| Formula | Symmetry | Method | Remark | Result |
|---|---|---|---|---|
| Fe2PtNi | Pmmm | PBEsol | without LO-TO splitting | highest-frequency Γ mode without LO–TO splitting 259 cm-1 |
| AsGa<sub>4</sub>PSb<sub>2</sub> | Cm | HSE06@PBE | - | theoretical lowest direct bandgap 0.901 eV |